1. FeSn₃O₂F₁₀ (C2/m): PBE+U formation energy from the elements -2.53 eV per atom